Simulation summary

We ran ωB97M-V//ωB97X-D3(BJ) on formation of the OH⁻ fragment ion from gas-phase Cd(OH)2⁻ by neutral loss of Cd(OH) (remark: not checked against measurements) and found that its reaction energy for dissociation at 0 K is 2.48 eV.